* SrGeN2 [I-42d]: DFT-HSE06 calculated energy band gap 3.91 eV